rev-vdW-DF2 run on PFO(ads) on Ir(111) finished: minimum adsorbate–surface O–Ir distance = 2.17 Å, minimum adsorbate–surface P–Ir distance = 2.27 Å, r(O–P) within the adsorbate = 1.56 Å, r(P–F) within the adsorbate = 1.58 Å